We ran r²SCAN on Ge_P^0 in tetragonal BaGeP2 [I-42d] (32 atoms per supercell, pure elements as reference) and found that its defect formation enthalpy ΔHf is 1.46 eV.
We ran r²SCAN on S_N (site 3 of 4) in monoclinic Hf5Zr2C3N4 [Cm] (1 out of 12) (remark: doubtful) and found that its energy of substitution is 1.93 eV.
When Vac_Ti^0 (site 1 of 2) in orthorhombic TaTi3C4 [Cmmm] (32 atoms per supercell, pure elements as reference) is calculated with MACE-MPA-0 (machine-learned potential) (remark: doubtful: the cell's symmetry or starting geometry may have kept it from a lower structure), the defect formation enthalpy ΔHf is 7.04 eV.
When the (100) surface of HfTiS4 [P21] (17.4 Å film) is calculated with LDA, the VBM depth below vacuum is 6.25 eV.
When an isolated sheet of cadmium bromide (CdBr2) is calculated with SG4, the VBM depth below vacuum is 7.05 eV.
We ran GGA-PBEsol on rhombohedral SrCaPI [R3m] and found that its K0 is 34 GPa.
We ran vdW-DF3-opt1 on the monoclinic Zr2Ta3Si4(0 1 0) surface [P21/c] (slab thickness = 10.2 Å) and found that its DOS within ~0.2 eV of EF is 0.544 states/eV per atom.
We ran MS0 on Vac_Al^0 (site 1 of 3) in tetragonal Y2Au3Al4Sn [P-4m2] (40 atoms per supercell, pure elements as reference) (remark: doubtful: it includes the strain energy of another functional's geometry) and found that its defect formation enthalpy ΔHf is 2.60 eV.
When Pt_i^0 in tetragonal PtAu4 [I4/m] (30 atoms/cell) is calculated with r²SCAN, the DOS within ~0.4 eV of EF is 0.377 states/eV per atom.
When the trigonal Hf3TiBi2P2(11-20) surface [P3m1] (slab thickness = 3.8 Å) is calculated with GAM, the work function is 4.14 eV.
We ran r²SCAN on monoclinic Fe5Rh [C2/m] and found that its a is 9.223 Å, its b is 2.902 Å, its c lattice constant is 5.809 Å, its density is 8.608 g/cm^3, its ⟨dNN⟩ is 2.497 Å and its lattice parameter β (conventional cell) is 108.5 °.
We ran PET-OMat-S (machine-learned potential) on monoclinic Ag2MnCr2S6 [C2/m] and found that its Voigt–Reuss–Hill shear modulus is 18.08 GPa, its modulus of elasticity (Hill average) is 47.60 GPa, its polycrystalline Poisson's ratio ν (Hill average) is 0.316, its longitudinal sound velocity vl (polycrystalline) is 4.034 km/s, its polycrystalline shear wave velocity is 2.091 km/s and its Debye temperature from elastic wave velocities is 253.8 K.
We ran vdW-DF-cx on tetragonal MoIr6Ga [P4/mmm] (remark: doubtful: it includes the strain energy of another functional's geometry) and found that its enthalpy of formation is -0.28 eV atom⁻¹.
We ran GGA-PBEsol on B_i^0 in tetragonal VRuMo2O10 [P4] (28 atoms per supercell, pure elements as reference) and found that its defect formation enthalpy ΔHf is -1.18 eV.
When Ca_As^0 in hexagonal Ca3AsP2 [P-62m] (36 atoms/cell) is calculated with HSE (remark: doubtful), the total magnetic moment per cell is 0.000 μ_B and the highest spin magnetic moment among all atomic sites is 0.000 μ_B.
We ran GGA-PBEsol on Vac_Se^0 (site 1 of 3) in orthorhombic Pb8S5Se3 [Pmm2] (32 atoms per supercell, pure elements as reference) and found that its defect formation enthalpy ΔHf is 2.08 eV.
We ran PET-OMat-S (machine-learned potential) on Co4Ni3 [Immm] and found that its atomic volume is 10.8 Å3/atom.
When Zr_Sn in tetragonal Sn6SiO8 [I-4m2] (1 out of 12) is calculated with r²SCAN (remark: doubtful), the total magnetic moment per cell is 0.446 μ_B and the highest spin magnetic moment among all atomic sites is 0.037 μ_B.
When the tetragonal Mg4ZnGa(1 1 0) surface [P4/mmm] (slab thickness = 9.2 Å) is calculated with r²SCAN, the work function is 3.88 eV.
We ran r²SCAN on the (100) surface of Sr3SiO [Pnma] (14.1 Å film) and found that its electron affinity χ is 1.57 eV.
We ran r²SCAN on the orthorhombic Au2Zn2Al(0 1 0) surface [Cmc21] (slab thickness = 13.7 Å) and found that its work function is 4.42 eV.
When the monoclinic Ga6PAs5(0 1 0) surface [Cm] (slab thickness = 6.0 Å) is calculated with HSE06@PBE, the calculated energy band gap is 0.92 eV.
When a (110) film of Ba2Zn (about 12 Å thick, with Ca for the outermost Ba) is calculated with HSE12, the calculated energy band gap is 0.00 eV.
When monoclinic SnGe3Si9C [Cm] is calculated with LDA, the DOS within ~0.4 eV of EF is 0.075 states/eV per atom.
When hexagonal Zr3RhGa5 [P-62m] is calculated with PET-OMat-S (machine-learned potential) (remark: without LO-TO splitting), the highest Γ-point phonon frequency is 231 1/cm.
We ran r²SCAN on the (11-20) surface of GaB2P2Sb [P3m1] (5.4 Å film) and found that its work function is 5.14 eV.
When W_Ti^0 in tetragonal TiW2 [I4/mmm] (27 atoms/cell) is calculated with GGA-PBEsol, the DOS within ~0.4 eV of EF is 0.872 states/eV per atom.
We ran HSE on a neutral Rh-on-Nb antisite in NbRh5Si [P4/mmm] (28-atom cell, from the pure elements) (remark: doubtful: it includes the strain energy of another functional's geometry) and found that its defect formation enthalpy ΔHf is 3.67 eV.
We ran r²SCAN on the (11-20) surface of Y2AuCuSi2 [P-6m2] (6.3 Å film) and found that its DOS within ~0.2 eV of EF is 0.634 states/eV per atom.
When a neutral Pt vacancy (next to 4 Mg and 8 Pt) in MgPt6Bi [P4/mmm] (32-atom cell, from the pure elements) is calculated with GGA-PBEsol, the defect formation enthalpy ΔHf is 1.92 eV.
We ran MACE-MPA-0 (machine-learned potential) on orthorhombic FePd5Cu6 [Immm] and found that its lowest zone-center optical phonon frequency (negative if imaginary) is 78.26 1/cm.
When In substituting for Ni in B2 NiMn [Pm-3m] (1 in 16) is calculated with r²SCAN (remark: doubtful), the total magnetic moment per cell is 76.08 μ_B.